According to RPBE on rescaled PBEsol geometries, a free-standing 0.23 nm thick (111) film of cubic Pt (space group Fm-3m) (thickness 1 ML, temperature 300 K, current direction [1-21]) (remark: not checked against measurements) has a ballistic conductance per width of 7.30 G₀/nm, a ballistic conductance per cross-sectional area of 2.45 ×10¹⁵ S/m², a ratio to the bulk's ballistic conductance per area of 1.20 and a ratio to the bulk's conductivity (at the same constant relaxation time) of 1.83.

According to RPBE on rescaled r2SCAN geometries, a free-standing 0.42 nm thick (110) film of IrAl (space group Pm-3m) (2 atomic layers, 300 K, current along [001]) (remark: not checked against measurements) has a ballistic conductance per width of 5.55 G₀/nm, a ballistic conductance per cross-sectional area of 1.00 ×10¹⁵ S/m², a ratio to the bulk's ballistic conductance per area of 2.91 and a ratio to the bulk's conductivity (at the same constant relaxation time) of 1.99.

According to PBEsol + non-self-consistent spin-orbit coupling on rescaled r2SCAN geometries, a free-standing 3.05 nm thick (110) film of cubic Ag (space group Fm-3m) (21-monolayer film, J ∥ [1-10], 300 K) (remark: not checked against measurements) has a ballistic conductance per width of 36.0 G₀/nm, a ballistic conductance per cross-sectional area of 0.928 ×10¹⁵ S/m², a ratio to the bulk's ballistic conductance per area of 1.00 and a ratio to the bulk's conductivity (at the same constant relaxation time) of 0.967.

According to r²SCAN, a free-standing 1.11 nm thick (111) film of cubic Ir (space group Fm-3m) (5-atomic-layer slab, ordered N adsorption on the top side at a coverage of 7.8 × 10¹⁴ atoms/cm², conduction along [1-21] at 300 K) (remark: not checked against measurements; the adsorbed layer is unstable against desorbing as molecules) has a ballistic conductance per width (Fermi level shifted by -0.2 eV) of 20.2 G₀/nm, a ballistic conductance per width (Fermi level shifted by -0.1 eV) of 21.0 G₀/nm, a ballistic conductance per width (Fermi level shifted by +0.1 eV) of 20.0 G₀/nm and a ballistic conductance per width (Fermi level shifted by +0.2 eV) of 20.4 G₀/nm.

At the PBEsol on rescaled r2SCAN geometries level, a free-standing 1.9 nm thick (110) film of RuAl (space group Pm-3m) (9 atomic layers, 300 K, current along [001]) (remark: not checked against measurements; functionals differ widely on its moments) shows a ballistic conductance per width of 30.0 G₀/nm, a ballistic conductance per cross-sectional area of 1.23 ×10¹⁵ S/m², a ratio to the bulk's ballistic conductance per area of 0.958 and a ratio to the bulk's conductivity (at the same constant relaxation time) of 0.762.

According to r²SCAN, a free-standing 0.72 nm thick (010) film of orthorhombic PtSi (space group Pnma) (4-monolayer film, J ∥ [100], 300 K) (remark: not checked against measurements) has a ballistic conductance per width of 4.69 G₀/nm, a ballistic conductance per cross-sectional area of 0.503 ×10¹⁵ S/m², a ratio to the bulk's ballistic conductance per area of 1.10 and a ratio to the bulk's conductivity (at the same constant relaxation time) of 0.640.

At the r²SCAN level, a free-standing 1.14 nm thick (100) film of Rh (space group Fm-3m) (6 atomic layers, with 6.9 F atoms/nm² adsorbed in an ordered layer on the top face, 300 K, current along [001]) (remark: not checked against measurements) shows a ballistic conductance per width of 20.8 G₀/nm, a ballistic conductance per cross-sectional area of 1.41 ×10¹⁵ S/m², a ratio to the bulk's ballistic conductance per area of 0.593, a ratio to the bulk's conductivity (at the same constant relaxation time) of 0.374 and a ratio to the clean film's ballistic conductance (along the same crystal direction) of 0.749.

At the RPBE on rescaled r2SCAN geometries level, a free-standing 3.1 nm thick (111) film of cubic Cu (space group Fm-3m) (15-atomic-layer slab, ordered H adsorption on the top side at a coverage of 9 × 10¹⁴ atoms/cm², conduction along [10-1] at 300 K) (remark: not checked against measurements) shows a ballistic conductance per width (Fermi level shifted by -0.2 eV) of 32.3 G₀/nm, a ballistic conductance per width (Fermi level shifted by -0.1 eV) of 32.6 G₀/nm, a ballistic conductance per width (Fermi level shifted by +0.1 eV) of 31.6 G₀/nm and a ballistic conductance per width (Fermi level shifted by +0.2 eV) of 32.3 G₀/nm.